Computed values

* clean copper (111) surface, reaction HfCl4 → HfCl3* + Cl* at a full inhibitor layer of pyridine (bound by pyridine → C5H4N* + ½ H2; 4.7 per nm²), less one molecule per cell,, 1.48 nm² surface unit cell: optB88-vdW//r²SCAN+rVV10 (remark: not checked against measurements; the inhibitors move aside, over an unknown barrier) reaction energy with the products still adsorbed, referenced to the separated reactants -0.57 eV